{"compound": "chemisorbed atomic F layer on the Cu(111) surface", "system": "F coverage of 5.9 atoms/nm²", "method": "RPBE on rescaled rev-vdW-DF2 geometries", "remark": "the same calculation in rev-vdW-DF2 missed its lab check on pure metals", "average adsorption energy per F atom relative to HF(g) − ½ H₂(g), negative if exothermic [eV]": -0.01}
{"compound": "a layer of atomic F on the Ni/Si-terminated NiSi(010) surface", "system": "axes b < a < c, 10.4 F atoms/nm²", "method": "rev-vdW-DF2", "remark": "this method missed its lab check on pure metals; metastable, as a structure with a displaced host atom lies lower", "average adsorption energy per F atom relative to HF(g) − ½ H₂(g), negative if exothermic [eV]": -1.21}
{"compound": "layer of atomic F on the Si-terminated tetragonal MoSi2(112) surface", "system": "F coverage of 9.7 atoms/nm²", "method": "rev-vdW-DF2", "remark": "this method missed its lab check on pure metals", "average adsorption energy per F atom relative to HF(g) − ½ H₂(g), negative if exothermic [eV]": -1.19}